DFT results

Compound & Space group & Case & Functional & Energy of cleavage [J/m²] \\
\hline
vanadium(IV) sulfide (VS$_2$) & P$\bar{3}$m1 & ultrathin sheet, 2 layers & PBE+D3(BJ) & 0.64 \\
ordered GeS$_{0.5}$Se$_{0.5}$ & P2$_1$/m & ultrathin sheet, 2 layers & rev-vdW-DF2 & 0.53 \\
Mg$_3$ICl$_5$ & P31m & ultrathin sheet, 1 layer & LDA & 0.08 \\
Sn$_3$S$_2$Se$_4$ & Cm & ultrathin sheet, 2 layers & LDA & 0.21 \\